Simulation summary

the interface of Ga0.75In0.25Sb with Ga0.5Al0.5Sb on a (001) In0.125Al0.875Sb substrate was studied in HSE06 + spin-orbit coupling, where its conduction band lineup (Ga0.5Al0.5Sb measured from Ga0.75In0.25Sb) equals 0.546 eV, its valence band lineup (Ga0.75In0.25Sb measured from Ga0.5Al0.5Sb) equals 0.213 eV, its theoretical Eg(In0.25Ga0.75Sb) equals 0.323 eV and its theoretical Eg(Al0.5Ga0.5Sb) equals 1.08 eV.
Al0.25Ga0.75As0.9375Sb0.0625/Ge on GaAs(110) was studied in HSE06 + spin-orbit coupling (remark: this method failed a lab check: barrier for electrons), where its conduction band lineup (Ge measured from Al0.25Ga0.75As0.9375Sb0.0625) equals -0.158 eV.
Within a dielectric-dependent hybrid + spin-orbit coupling, the interface of AgNbO3 with CaGe0.5Zr0.5O3 on a (001) KSbO3 substrate (remark: this method failed a lab check: barrier for electrons) is found to have a conduction band lineup (CaGe0.5Zr0.5O3 measured from AgNbO3) of 2.75 eV.
Within HSE06 + spin-orbit coupling, Zn0.4375Mg0.5625Se/ZnS0.125Se0.875 on ZnSe(001) is found to have a conduction band lineup (ZnS0.125Se0.875 measured from Zn0.4375Mg0.5625Se) of -0.181 eV, a valence band lineup (Zn0.4375Mg0.5625Se measured from ZnS0.125Se0.875) of -0.377 eV, a theoretical Eg(Zn0.4375Mg0.5625Se) of 2.92 eV and a theoretical Eg(ZnS0.125Se0.875) of 2.37 eV.
Within HSE06 + spin-orbit coupling, the interface of AlSb with GaSb0.9375As0.0625 on a (110) InAs substrate is found to have a conduction band lineup (GaSb0.9375As0.0625 measured from AlSb) of -0.442 eV, a valence band lineup (AlSb measured from GaSb0.9375As0.0625) of -0.376 eV, a theoretical Eg(AlSb) of 1.36 eV and a theoretical Eg(GaAs0.0625Sb0.9375) of 0.544 eV.
Within HSE06 + spin-orbit coupling, the interface of Al0.75Ga0.25As0.25Sb0.75 with In0.125Ga0.875As0.625Sb0.375 on a (001) InP substrate is found to have a conduction band lineup (In0.125Ga0.875As0.625Sb0.375 measured from Al0.75Ga0.25As0.25Sb0.75) of -0.589 eV, a valence band lineup (Al0.75Ga0.25As0.25Sb0.75 measured from In0.125Ga0.875As0.625Sb0.375) of -0.0520 eV, a theoretical Eg(Al0.75Ga0.25As0.25Sb0.75) of 1.24 eV and a theoretical Eg(In0.125Ga0.875As0.625Sb0.375) of 0.596 eV.
the interface of AlP0.125As0.875 with Ga0.5In0.5P on a (001) AlAs substrate was studied in HSE06 + spin-orbit coupling, where its conduction band lineup (Ga0.5In0.5P measured from AlP0.125As0.875) equals 0.0973 eV, its valence band lineup (AlP0.125As0.875 measured from Ga0.5In0.5P) equals -0.123 eV, its theoretical Eg(AlAs0.875P0.125) equals 1.95 eV and its theoretical Eg(In0.5Ga0.5P) equals 1.93 eV.
the interface of InP with ZnTe0.625S0.375 on a (110) InP substrate was studied in HSE06 + spin-orbit coupling (remark: this method failed a lab check: barrier for electrons), where its conduction band lineup (ZnTe0.625S0.375 measured from InP) equals 0.516 eV.
the interface of Ge with Si0.0625Ge0.8125Sn0.125 on a (110) Ge substrate was studied in HSE06 + spin-orbit coupling, where its conduction band lineup (Si0.0625Ge0.8125Sn0.125 measured from Ge) equals -0.135 eV, its valence band lineup (Ge measured from Si0.0625Ge0.8125Sn0.125) equals -0.191 eV, its theoretical Eg(Ge) equals 0.716 eV and its theoretical Eg(Si0.0625Ge0.8125Sn0.125) equals 0.390 eV.
the interface of BiLu0.25Al0.75O3 with KSb0.75Nb0.25O3 on a (001) BiLu0.25Al0.75O3 substrate was studied in a dielectric-dependent hybrid + spin-orbit coupling (remark: this method failed a lab check: barrier for electrons), where its conduction band lineup (KSb0.75Nb0.25O3 measured from BiLu0.25Al0.75O3) equals -0.481 eV.
Al0.125Ga0.875As0.875Sb0.125/In0.125Ga0.875As on GaAs0.875Sb0.125(001) was studied in HSE06 + spin-orbit coupling, where its conduction band lineup (In0.125Ga0.875As measured from Al0.125Ga0.875As0.875Sb0.125) equals -0.233 eV, its valence band lineup (Al0.125Ga0.875As0.875Sb0.125 measured from In0.125Ga0.875As) equals 0.0761 eV, its theoretical Eg(Al0.125Ga0.875As0.875Sb0.125) equals 1.20 eV and its theoretical Eg(In0.125Ga0.875As) equals 1.04 eV.
KNbO3/CaZr0.75Ti0.25O3 on CaZr0.75Ti0.25O3(001) was studied in a dielectric-dependent hybrid + spin-orbit coupling (remark: this method failed a lab check: barrier for electrons), where its conduction band lineup (CaZr0.75Ti0.25O3 measured from KNbO3) equals 1.66 eV.
the interface of Ga0.3125In0.6875Sb with Al0.25In0.75Sb on a (001) InSb substrate was studied in HSE06 + spin-orbit coupling (remark: a layer has next to no gap), where its conduction band lineup (Al0.25In0.75Sb measured from Ga0.3125In0.6875Sb) equals 0.370 eV, its valence band lineup (Ga0.3125In0.6875Sb measured from Al0.25In0.75Sb) equals 0.145 eV, its theoretical Eg(In0.6875Ga0.3125Sb) equals -0.128 eV and its theoretical Eg(In0.75Al0.25Sb) equals 0.387 eV.
the interface of GaAs with Al0.9375Ga0.0625As0.3125P0.6875 on a (001) GaAs substrate was studied in HSE06 + spin-orbit coupling, where its conduction band lineup (Al0.9375Ga0.0625As0.3125P0.6875 measured from GaAs) equals -0.192 eV, its valence band lineup (GaAs measured from Al0.9375Ga0.0625As0.3125P0.6875) equals 0.764 eV, its theoretical Eg(GaAs) equals 1.30 eV and its theoretical Eg(Al0.9375Ga0.0625As0.3125P0.6875) equals 1.88 eV.
Within HSE06 + spin-orbit coupling, the interface of Ga0.6875In0.3125As with In0.1875Al0.8125As0.625Sb0.375 on a (001) InP substrate is found to have a conduction band lineup (In0.1875Al0.8125As0.625Sb0.375 measured from Ga0.6875In0.3125As) of 0.947 eV, a valence band lineup (Ga0.6875In0.3125As measured from In0.1875Al0.8125As0.625Sb0.375) of 0.0503 eV, a theoretical Eg(In0.3125Ga0.6875As) of 0.589 eV and a theoretical Eg(In0.1875Al0.8125As0.625Sb0.375) of 1.59 eV.
the interface of Na0.5K0.5TaO3 with Pb0.5Ba0.5TiO3 on a (001) Pb0.5Ba0.5TiO3 substrate was studied in a dielectric-dependent hybrid + spin-orbit coupling (remark: this method failed a lab check: barrier for electrons), where its conduction band lineup (Pb0.5Ba0.5TiO3 measured from Na0.5K0.5TaO3) equals -0.318 eV.
the interface of Al0.75In0.25Sb with Ga0.9375Al0.0625Sb on a (001) Ga0.9375Al0.0625Sb substrate was studied in HSE06 + spin-orbit coupling, where its conduction band lineup (Ga0.9375Al0.0625Sb measured from Al0.75In0.25Sb) equals -0.420 eV, its valence band lineup (Al0.75In0.25Sb measured from Ga0.9375Al0.0625Sb) equals -0.212 eV, its theoretical Eg(In0.25Al0.75Sb) equals 1.27 eV and its theoretical Eg(Al0.0625Ga0.9375Sb) equals 0.637 eV.
GaAs0.625P0.1875Sb0.1875/Ge0.875Sn0.125 on GaAs(110) was studied in HSE06 + spin-orbit coupling (remark: this method failed a lab check: barrier for electrons), where its conduction band lineup (Ge0.875Sn0.125 measured from GaAs0.625P0.1875Sb0.1875) equals -0.300 eV.
Within HSE06 + spin-orbit coupling, Al0.125Ga0.875As0.0625P0.9375/Al0.6875Ga0.3125P on Al0.25Ga0.75P(110) is found to have a conduction band lineup (Al0.6875Ga0.3125P measured from Al0.125Ga0.875As0.0625P0.9375) of -0.339 eV, a valence band lineup (Al0.125Ga0.875As0.0625P0.9375 measured from Al0.6875Ga0.3125P) of 0.379 eV, a theoretical Eg(Al0.125Ga0.875As0.0625P0.9375) of 2.17 eV and a theoretical Eg(Al0.6875Ga0.3125P) of 2.21 eV.
the interface of YGaO3 with Pb0.5Ca0.5TiO3 on a (001) YGaO3 substrate was studied in a dielectric-dependent hybrid + spin-orbit coupling (remark: this method failed a lab check: barrier for electrons), where its conduction band lineup (Pb0.5Ca0.5TiO3 measured from YGaO3) equals -2.43 eV.
Within a dielectric-dependent hybrid + spin-orbit coupling, Ca0.5Pb0.5Zr0.5Sn0.5O3/SrHfO3 on SrHfO3(001) (remark: this method failed a lab check: barrier for electrons) is found to have a conduction band lineup (SrHfO3 measured from Ca0.5Pb0.5Zr0.5Sn0.5O3) of 0.751 eV.